DFT results

Formula & Symmetry & System & Method & Remark & Total magnetic moment per atom [μB/atom] \\
\hline
AgCeAs2(100) & P4/nmm & 4.0 Å slab & DFT (LDA) & - & 0.15 \\
ReTl2Br6 & C2/m & two-dimensional crystal, 1 ML & DFT-HSE06 & not the ground state & 0.33 \\
Cs2IrCl4Br2 & I4/mmm & (100) surface, 11.1 Å film & HSE12 & - & 0.11 \\
Al3NiTi2(10-10) & P63/mmc & 4.4 Å slab & r2SCAN+SOC & - & 0.37 \\
TaMn2Co3 & Cmmm & (010) surface, 12.3 Å film & DFT-r2SCAN & - & 1.70 \\
Cs2FeH4 & I4/mmm & - & r2SCAN+rVV10 & - & 0.29 \\
FeCo2Ni & P4mm & (110) surface, 3.5 Å film & DFT-HSE06 & - & 1.95 \\
CuNi2Co2 & - & (10-10)-oriented film, roughly 8 angstroms thick, using the ordered phase's crystallographic axes & HSE12s & - & 1.31 \\